MnPt5 [Cmmm] (-1% biaxial strain in the (010) plane) was studied in DFT-r2SCAN, where its longest distance from Mn to its first shell of neighbours equals 2.791 Å and its strain normal to the (010) plane equals 1.218 %.
Within DFT-r2SCAN, V$_2$Mn$_3$Al [No. 65] (uniaxially strained by +1.6% along [100]) (remark: doubtful) is found to have a longest distance from Mn to its first shell of neighbours of 3.056 Å and a mean transverse strain of -0.185 %.
MnCoNi$_4$ [No. 25] (at 10 gigapascals) was studied in DFT-r2SCAN, where its longest distance from Mn to its first shell of neighbours equals 2.516 Å and its change in volume equals -4.663 %.
MnAlSn [Pnma] (+0.8% biaxial strain in the (001) plane) was studied in DFT-HSE06, where its longest distance from Mn to its first shell of neighbours equals 3.285 Å and its strain normal to the (001) plane equals -0.868 %.
Within DFT-r2SCAN, FeMn$_3$B$_2$ [No. 42] (ε$_{biax}$ = +1% in the (001) plane) is found to have a longest distance from Mn to its first shell of neighbours of 2.688 Å and a strain normal to the (001) plane of -1.209 %.